## Nb (Im-3m), (110) surface, 4.7 Å film
DFT (PBEsol) results
density of states within about 0.2 eV of the Fermi energy: 1.419 states/eV per atom

## PdSe2 (Pa-3), (100) surface, 9.3 Å film
DFT (PBE) results
density of states within about 0.2 eV of the Fermi energy: 0.406 states/eV per atom

## ZrTe2 (No. 164), 2D sheet, number of layers: 3
PBE+D3(BJ) results
density of states within about 0.2 eV of the Fermi energy: 0.331 states/eV per atom

## (010)-oriented PdNiSi2 surface (No. 26), 17.5 Å slab
DFT (PBE) results
density of states within about 0.2 eV of the Fermi energy: 0.406 states/eV per atom

## (10-11)-oriented Sn4As3 surface (No. 166), 7.0 Å slab
DFT (PBE) results
density of states within about 0.2 eV of the Fermi energy: 0.299 states/eV per atom

## TaWMo, slab cut parallel to the (010) plane, ca. 14 Å thick, in the ordered crystal's own setting, outermost Mo sites occupied by Re
DFT (PBEsol) results
density of states within about 0.2 eV of the Fermi energy: 0.587 states/eV per atom

## NiZn, slab cut parallel to the (110) plane, ≈8 Å thick, Zn → Hg substitution at the outermost Zn sites
DFT (PBE) results
density of states within about 0.2 eV of the Fermi energy: 0.584 states/eV per atom

## (111)-oriented fcc Pd surface, 11.2 Å slab
DFT (LDA) results
density of states within about 0.2 eV of the Fermi energy: 2.213 states/eV per atom